Simulation summary

Q: What does r2SCAN+SOC give for the (010) surface plane of BaCaZn (space group C2/m) (film thickness 8.9 Å) (remark: doubtful: it includes the strain energy of another functional's geometry)?
A: The surface energy σ is 0.45 J/m2.

Task: estimate the rMS-RPBEl result for TiNbAu (space group P4/nmm).
Answer: density of states within about 0.2 eV of the Fermi energy 0.905 states/eV per atom

Q: What does evGW0@r2SCAN give for a zinc dopant on a gallium site (Zn$_\text{Ga}$) (site 2 of 2) in BaGa$_4$O$_7$ (space group Pmn2$_1$) (sublattice concentration 1/16)?
A: The calculated widest DOS gap near the Fermi level E$_F$ is 3.261 eV.

Q: What does DFT (PBEsol) give for a ruthenium dopant on a zirconium site (Ru$_\text{Zr}$) in reidite (ZrSiO$_4$) (sublattice concentration 1/4)?
A: The total spin magnetic moment of the cell is 2 μ_B and the largest local magnetic moment (spin contribution) is 1.182 μ_B.

Task: estimate the DFT (r2SCAN) result for the (001) surface plane of LuNbO$_4$ (space group C2/m) (film thickness 6.7 Å).
Answer: surface energy σ 1.17 J/m2

Q: What does DFT (r2SCAN) give for an iron dopant on an aluminum site (Fe$_\text{Al}$) (site 2 of 3) in In$_5$Al$_3$As$_8$ (space group Cm) (sublattice concentration 1/6)?
A: The energy of substitution is 1.96 eV.

Task: estimate the r2SCAN+SOC result for the (110) surface plane of TiTaPtAl$_3$ (space group Amm2) (film thickness 8.2 Å).
Answer: density of states within about 0.2 eV of the Fermi energy 0.602 states/eV per atom

Q: What does r2SCAN+rVV10 give for LaNi$_2$Ga (space group P6$_3$/mmc) (remark: doubtful: it includes the strain energy of another functional's geometry)?
A: The E$_f$ is -0.50 eV/atom.

Q: What does EAM (force field) give for PtNi$_2$Cu$_5$ (space group I4/mmm)?
A: The K$_0$ is 158 GPa.

Q: What does DFT (PBEsol) give for the (110) surface plane of CsCl-type RhZn (film thickness 14.7 Å)?
A: The WF is 4.95 eV.

Task: estimate the hybrid DFT (HSE06) result for neutral zinc on the platinum site (Zn$_\text{Pt}$) (8-fold site) in La$_2$Pt$_3$Zn$_4$In (space group P$\bar{4}$m2) (calculated in a cell of 30 atoms).
Answer: density of states within about 0.4 eV of the Fermi energy 0.459 states/eV per atom

Q: What does vdW-DF-cx give for the (010) surface of PtPd5GeSi2 (space group Amm2) (22.3 Å film)?
A: The WF is 4.81 eV.

Q: What does DFT (PBEsol) give for MgGa$_2$Te$_4$ (space group I$\bar{4}$2m)?
A: The θ$_D$ from elastic constants is 178.4 K.

Q: What does HSE06+D3(BJ) give for In7GaTe2Se6 (space group P3m1)?
A: The calculated widest DOS gap near the Fermi level E$_F$ is 1.056 eV and the calculated energy gap between occupied and unoccupied states is 1.056 eV.

Task: estimate the DFT (r2SCAN) result for the (100) surface plane of TiTaCu (space group P4/nmm) (film thickness 4.8 Å).
Answer: WF 3.64 eV

Q: What does HISS give for the (11-20) surface of MgTiN2 (space group R-3m) (10.5 Å film)?
A: The electron affinity is 2.77 eV.

Q: What does DFT (r2SCAN) give for Ti4Nb4Si5Ge3 (space group Pm)?
A: The unit-cell edge length a is 8.830 Å, the unit cell dimension b is 3.588 Å and the lattice parameter c is 8.859 Å.

Task: estimate the DFT (r2SCAN) result for a sulfur dopant on a selenium site (S$_\text{Se}$) (next to 4 Zn) in CdZn$_3$Se$_4$ (space group P$\bar{4}$m2) (sublattice concentration 1/16).
Answer: unit-cell edge length a 4.060 Å, lattice parameter c 11.61 Å, mean dopant-site bond length (CN = 4) 2.372 Å and change in average atomic volume -0.907 %

Task: estimate the DFT (r2SCAN) result for Mg substituting for Cu (site 1 of 2) in Cu3AsS4 (space group I-42m) (1 in 15).
Answer: unit-cell edge length a 5.313 Å, lattice parameter c 10.49 Å, mean dopant-site bond length (CN = 4) 2.449 Å and change in average atomic volume 2.123 %

Task: estimate the DFT (PBEsol) result for Co$_4$PdPt$_4$Ni$_4$ (space group I4/m).
Answer: density of states within about 0.4 eV of the Fermi energy 1.194 states/eV per atom, spin polarisation of the electronic states near the Fermi level -56.38 %, largest local magnetic moment (spin contribution) 1.826 μ_B and ΔE$_{mix}$ vs. I4/m Co$_4$Pt$_5$Ni$_4$ and I4/m Co$_4$Pd$_5$Ni$_4$ -14.39 meV/atom

Q: What does r2SCAN+SOC give for the (100) surface plane of Pt$_3$Pd$_7$ (space group C2/m) (film thickness 20.6 Å)?
A: The WF is 4.99 eV.

Q: What does hybrid DFT (HSE06) give for neutral zinc on the mercury site (Zn$_\text{Hg}$) (site 2 of 3) in Hg$_3$Zn$_3$Se$_2$Te$_4$ (space group Pmm2) (calculated in a cell of 24 atoms)?
A: The calculated widest DOS gap near the Fermi level E$_F$ is 0.785 eV and the calculated energy gap between occupied and unoccupied states is 0.785 eV.

Q: What does DFT (PBEsol) give for a molybdenum dopant on a scandium site (Mo$_\text{Sc}$) (15-fold site) in Sc$_5$Si$_3$ (space group P6$_3$/mcm) (sublattice concentration 1/20)?
A: The density of states within about 0.4 eV of the Fermi energy is 0.689 states/eV per atom.

Task: estimate the DFT (r2SCAN) result for the (11-20) surface of RbGeSbBr6 (space group P312) (10.8 Å film).
Answer: electron affinity 3.96 eV